Simulation summary

Calculations on a vacuum-separated ZrO2 (001) slab containing 6 cation planes and constructed from the non-centrosymmetric orthorhombic structure (space group Pca2_1) (polar axis c, 1×2 cell, with 2 × (OH⁻ added on the positive face and H⁺ added on the negative face), doped with 2 Dy for Zr and 1 O vacancy per 53 Å² cell, dopants in the outermost cation layer at the polarization's positive face) with one-shot HSE06 on r²SCAN+rVV10 orbitals and geometries (remark: not checked against measurements; includes a lasting rearrangement of the host) yield a ΔE_sol per Dy, C-type Dy2O3 → m-ZrO2 of -0.230 eV per Dy.